Calculated properties

We ran r2SCAN+rVV10 on a substrate-free TiO₂ film (tetragonal rutile, P42/mnm) with (001) orientation and 10 layers of cations (2×2 cell, with 4 HF taken up on each face per 84 Å² cell) (remark: not checked against measurements; these methods wrongly put other TiO2 phases below rutile) and found that its excess energy over bulk rutile (space group P42/mnm) and isolated HF at 0 K is 29.8 meV per cation.